| formula | case | functional | remark | thermochemical threshold energy at 0 K [eV] |
|---|---|---|---|---|
| gas-phase dissociative electron attachment e⁻ + BMeBr2 → BBr2 + CH3⁻ | - | ωB97M-V//ωB97X-D3(BJ) | not checked against measurements | 4.52 |
| gas-phase ion-pair formation e⁻ + LaCl3(NCMe) → LaCl3⁻ + MeCN⁺ + e⁻ | NCMe: acetonitrile | B2GP-PLYP-D3(BJ)//ωB97X-D3(BJ) | not checked against measurements | 11.83 |